Computed values

VRh3 [Pm-3m], La substituting for V, 1 in 8 | r2SCAN | lattice parameter a 3.816 Å | avg. dopant–NN distance (12 neighbors) 2.837 Å | relative variation of the volume per atom 3.435 %